Computed values

With HSE06@PBE, we obtain for BaAg2S2 [P-3m1] a calculated direct band gap of 1.888 eV. With r2SCAN, we obtain for the (110) surface of beta1-NiZn [P4/mmm] (5.7 Å film) a workfunction of 4.58 eV. Calculations on Ge2BiSbTe5 [Cm] with HSE06 (remark: doubtful: the cell's symmetry or starting geometry may have kept it from a lower structure) yield a calculated direct band gap of 0.381 eV. Calculations on PtCoFe6 [R-3m] with PBEsol yield a cell length a of 4.055 Å and a c lattice constant of 19.88 Å.